Simulation summary

single gas-phase pair of neutral Sr and Ba atoms, lowest electronic state found, relative to the separate atoms by scalar-relativistic MP2 (remark: not checked against measurements) => interaction energy ΔE_int at 1.4 Å 70.87 eV, interaction energy ΔE_int at 1.5 Å 50.90 eV, interaction energy ΔE_int at 1.6 Å 37.26 eV, interaction energy ΔE_int at 1.8 Å 20.14 eV, interaction energy ΔE_int at 2 Å 11.14 eV, interaction energy ΔE_int at 2.2 Å 6.574 eV
single gas-phase pair of neutral Be and Ar atoms, lowest electronic state found, relative to the separate atoms by scalar-relativistic Hartree-Fock (remark: not checked against measurements) => interaction energy ΔE_int at 0.7 Å 100.0 eV, interaction energy ΔE_int at 0.8 Å 68.49 eV, interaction energy ΔE_int at 0.9 Å 46.11 eV, interaction energy ΔE_int at 1 Å 30.64 eV, interaction energy ΔE_int at 1.1 Å 20.35 eV, interaction energy ΔE_int at 1.2 Å 13.65 eV
single gas-phase pair of neutral Rb and Ir atoms, lowest electronic state found, relative to the separate atoms by scalar-relativistic r²SCAN (remark: not checked against measurements) => interaction energy ΔE_int at 0.8 Å 608.2 eV, interaction energy ΔE_int at 0.9 Å 371.5 eV, interaction energy ΔE_int at 1 Å 228.6 eV
single gas-phase pair of neutral W and Hg atoms, lowest electronic state found, relative to the separate atoms by scalar-relativistic Hartree-Fock (remark: not checked against measurements; lacks spin-orbit coupling, which matters here) => interaction energy ΔE_int at 1.2 Å 136.5 eV, interaction energy ΔE_int at 1.3 Å 90.84 eV, interaction energy ΔE_int at 1.4 Å 61.91 eV, interaction energy ΔE_int at 1.5 Å 42.54 eV, interaction energy ΔE_int at 1.6 Å 29.54 eV, interaction energy ΔE_int at 1.8 Å 14.46 eV
an isolated pair of neutral Co and Ge atoms, lowest electronic state found, relative to the separate atoms by scalar-relativistic r²SCAN (remark: not checked against measurements; r2SCAN's free Co atom has a configuration that isn't the lowest in CCSD(T)) => interaction energy ΔE_int at 1.5 Å 6.074 eV, interaction energy ΔE_int at 1.6 Å 2.368 eV, interaction energy ΔE_int at 1.8 Å -1.343 eV, interaction energy ΔE_int at 2 Å -2.607 eV
isolated neutral Sr–Sr atom pair, lowest electronic state found, relative to the separate atoms by scalar-relativistic MP2 (remark: not checked against measurements) => interaction energy ΔE_int at 1.6 Å 27.51 eV, interaction energy ΔE_int at 1.8 Å 15.30 eV, interaction energy ΔE_int at 2 Å 9.183 eV, interaction energy ΔE_int at 2.2 Å 5.978 eV, interaction energy ΔE_int at 2.4 Å 4.267 eV, interaction energy ΔE_int at 2.6 Å 3.220 eV
an isolated pair of neutral Ni and Ba atoms, lowest electronic state found, relative to the separate atoms by scalar-relativistic PBE0 (remark: not checked against measurements) => interaction energy ΔE_int at 0.3 Å 9383.2 eV, interaction energy ΔE_int at 0.35 Å 6300.0 eV, interaction energy ΔE_int at 0.4 Å 4419.9 eV, interaction energy ΔE_int at 0.45 Å 3113.1 eV, interaction energy ΔE_int at 0.5 Å 2219.9 eV, interaction energy ΔE_int at 0.6 Å 1212.2 eV
single gas-phase pair of neutral Sb and Te atoms, lowest electronic state found, relative to the separate atoms by scalar-relativistic Hartree-Fock (remark: not checked against measurements) => interaction energy ΔE_int at 1.4 Å 61.85 eV, interaction energy ΔE_int at 1.5 Å 42.34 eV, interaction energy ΔE_int at 1.6 Å 28.82 eV, interaction energy ΔE_int at 1.8 Å 12.60 eV, interaction energy ΔE_int at 2 Å 4.689 eV, interaction energy ΔE_int at 2.2 Å 1.149 eV
an isolated pair of neutral Si and Re atoms, lowest electronic state found, relative to the separate atoms by scalar-relativistic r²SCAN (remark: not checked against measurements) => interaction energy ΔE_int at 0.6 Å 815.4 eV, interaction energy ΔE_int at 0.7 Å 480.6 eV, interaction energy ΔE_int at 0.8 Å 296.9 eV
single gas-phase pair of neutral H and Ti atoms, lowest electronic state found, relative to the separate atoms by scalar-relativistic r²SCAN (remark: not checked against measurements; r2SCAN's free Ti atom has a configuration that isn't the lowest in CCSD(T)) => interaction energy ΔE_int at 0.8 Å 14.23 eV, interaction energy ΔE_int at 0.9 Å 8.570 eV, interaction energy ΔE_int at 1 Å 4.732 eV, interaction energy ΔE_int at 1.1 Å 2.108 eV, interaction energy ΔE_int at 1.2 Å 0.304 eV, interaction energy ΔE_int at 1.3 Å -0.915 eV
single gas-phase pair of neutral Rb and Sr atoms, lowest electronic state found, relative to the separate atoms by scalar-relativistic LDA (remark: not checked against measurements) => interaction energy ΔE_int at 2.2 Å 4.399 eV, interaction energy ΔE_int at 2.4 Å 2.736 eV, interaction energy ΔE_int at 2.6 Å 1.818 eV, interaction energy ΔE_int at 2.8 Å 1.266 eV, interaction energy ΔE_int at 3 Å 0.896 eV, interaction energy ΔE_int at 3.25 Å 0.414 eV
an isolated pair of neutral Y and La atoms, lowest electronic state found, relative to the separate atoms by scalar-relativistic ωB97M-V (remark: not checked against measurements) => interaction energy ΔE_int at 0.35 Å 8413.0 eV, interaction energy ΔE_int at 0.4 Å 5767.5 eV, interaction energy ΔE_int at 0.45 Å 4135.8 eV, interaction energy ΔE_int at 0.5 Å 3065.5 eV, interaction energy ΔE_int at 0.6 Å 1759.4 eV, interaction energy ΔE_int at 0.7 Å 1025.6 eV
single gas-phase pair of neutral Fe and Mo atoms, lowest electronic state found, relative to the separate atoms by scalar-relativistic r²SCAN (remark: not checked against measurements) => interaction energy ΔE_int at 1.2 Å 31.92 eV, interaction energy ΔE_int at 1.3 Å 17.11 eV, interaction energy ΔE_int at 1.4 Å 8.520 eV, interaction energy ΔE_int at 1.5 Å 3.765 eV, interaction energy ΔE_int at 1.6 Å 1.322 eV, interaction energy ΔE_int at 1.8 Å -0.234 eV
an isolated pair of neutral Mg and Cr atoms, lowest electronic state found, relative to the separate atoms by scalar-relativistic PBE0 (remark: not checked against measurements) => interaction energy ΔE_int at 1.6 Å 7.027 eV, interaction energy ΔE_int at 1.8 Å 3.599 eV, interaction energy ΔE_int at 2 Å 1.670 eV, interaction energy ΔE_int at 2.2 Å 0.587 eV, interaction energy ΔE_int at 2.4 Å 0.012 eV, interaction energy ΔE_int at 2.6 Å -0.262 eV
single gas-phase pair of neutral Cu and Nb atoms, lowest electronic state found, relative to the separate atoms by scalar-relativistic LDA (remark: not checked against measurements) => interaction energy ΔE_int at 1.3 Å 25.50 eV, interaction energy ΔE_int at 1.4 Å 14.96 eV, interaction energy ΔE_int at 1.5 Å 8.377 eV, interaction energy ΔE_int at 1.6 Å 4.232 eV, interaction energy ΔE_int at 1.8 Å -0.090 eV, interaction energy ΔE_int at 2 Å -1.937 eV
an isolated pair of neutral I and Hg atoms, lowest electronic state found, relative to the separate atoms by scalar-relativistic CCSD(T) (remark: not checked against measurements) => interaction energy ΔE_int at 1.6 Å 28.50 eV, interaction energy ΔE_int at 1.8 Å 12.20 eV, interaction energy ΔE_int at 2 Å 4.773 eV, interaction energy ΔE_int at 2.2 Å 1.456 eV, interaction energy ΔE_int at 2.4 Å 0.080 eV, interaction energy ΔE_int at 2.6 Å -0.386 eV
single gas-phase pair of neutral As and Ir atoms, lowest electronic state found, relative to the separate atoms by scalar-relativistic ωB97M-V (remark: not checked against measurements; lacks spin-orbit coupling, which matters here) => interaction energy ΔE_int at 1.6 Å 6.536 eV, interaction energy ΔE_int at 1.8 Å -0.859 eV, interaction energy ΔE_int at 2 Å -2.905 eV
single gas-phase pair of neutral Tc and Ta atoms, lowest electronic state found, relative to the separate atoms by scalar-relativistic ωB97M-V (remark: not checked against measurements) => interaction energy ΔE_int at 0.35 Å 10470.4 eV, interaction energy ΔE_int at 0.4 Å 7165.0 eV, interaction energy ΔE_int at 0.45 Å 5003.4 eV, interaction energy ΔE_int at 0.5 Å 3512.6 eV, interaction energy ΔE_int at 0.6 Å 1852.5 eV, interaction energy ΔE_int at 0.7 Å 1051.1 eV
an isolated pair of neutral Co and Te atoms, lowest electronic state found, relative to the separate atoms by scalar-relativistic LDA (remark: not checked against measurements) => interaction energy ΔE_int at 0.3 Å 8696.9 eV, interaction energy ΔE_int at 0.35 Å 5861.6 eV, interaction energy ΔE_int at 0.4 Å 4095.5 eV, interaction energy ΔE_int at 0.45 Å 2943.1 eV, interaction energy ΔE_int at 0.5 Å 2105.4 eV, interaction energy ΔE_int at 0.6 Å 1122.1 eV
single gas-phase pair of neutral Li and Xe atoms, lowest electronic state found, relative to the separate atoms by scalar-relativistic r²SCAN (remark: not checked against measurements) => interaction energy ΔE_int at 0.1 Å 10757.8 eV, interaction energy ΔE_int at 0.125 Å 7446.1 eV, interaction energy ΔE_int at 0.15 Å 5450.0 eV, interaction energy ΔE_int at 0.2 Å 3235.6 eV, interaction energy ΔE_int at 0.25 Å 2055.4 eV, interaction energy ΔE_int at 0.3 Å 1366.4 eV
single gas-phase pair of neutral Mg and Ag atoms, lowest electronic state found, relative to the separate atoms by scalar-relativistic LDA (remark: not checked against measurements) => interaction energy ΔE_int at 0.2 Å 10210.4 eV, interaction energy ΔE_int at 0.25 Å 6263.7 eV, interaction energy ΔE_int at 0.3 Å 4113.9 eV, interaction energy ΔE_int at 0.35 Å 2862.5 eV, interaction energy ΔE_int at 0.4 Å 2050.4 eV, interaction energy ΔE_int at 0.45 Å 1476.9 eV
single gas-phase pair of neutral Xe and Bi atoms, lowest electronic state found, relative to the separate atoms by scalar-relativistic LDA (remark: not checked against measurements) => interaction energy ΔE_int at 0.9 Å 619.8 eV, interaction energy ΔE_int at 1 Å 397.4 eV, interaction energy ΔE_int at 1.1 Å 260.0 eV
single gas-phase pair of neutral S and Pb atoms, lowest electronic state found, relative to the separate atoms by scalar-relativistic ωB97M-V (remark: not checked against measurements) => interaction energy ΔE_int at 0.3 Å 7717.5 eV, interaction energy ΔE_int at 0.35 Å 5217.2 eV, interaction energy ΔE_int at 0.4 Å 3637.5 eV, interaction energy ΔE_int at 0.45 Å 2593.3 eV, interaction energy ΔE_int at 0.5 Å 1893.6 eV, interaction energy ΔE_int at 0.6 Å 1078.3 eV
single gas-phase pair of neutral Br and Zr atoms, lowest electronic state found, relative to the separate atoms by scalar-relativistic PBE0 (remark: not checked against measurements) => interaction energy ΔE_int at 0.7 Å 676.4 eV, interaction energy ΔE_int at 0.8 Å 420.6 eV, interaction energy ΔE_int at 0.9 Å 272.8 eV, interaction energy ΔE_int at 1 Å 180.1 eV, interaction energy ΔE_int at 1.1 Å 120.2 eV, interaction energy ΔE_int at 1.2 Å 80.58 eV